First-principles data

When Cl bound to the Ta vacancy in AlTa₂C (space group P6₃/mmc, hexagonal) (chlorine with 3 Al and 1 Ta in its coordination shell) is calculated with r²SCAN+rVV10 on rescaled r²SCAN geometries (remark: not checked against measurements), the binding energy of interstitial chlorine to the vacancy excluding ZPE (positive for attraction) is 1.66 eV and the vacancy trap binding energy for the chlorine interstitial (attraction positive, r2SCAN ZPVE included) is 1.67 eV.
When Cl bound to the C vacancy in Ta₂C (space group P3̄m1, trigonal) (Cl in 6-fold Ta coordination) is calculated with RPBE on rescaled r²SCAN geometries (remark: not checked against measurements; the lowest interstitial has a host atom off its site, which may take a high barrier to reach; in the undisturbed crystal it would dissolve less, bind to vacancies more strongly and perhaps move faster), the binding energy of interstitial chlorine to the vacancy excluding ZPE (positive for attraction) is 3.29 eV and the vacancy trap binding energy for the chlorine interstitial (attraction positive, r2SCAN ZPVE included) is 3.29 eV.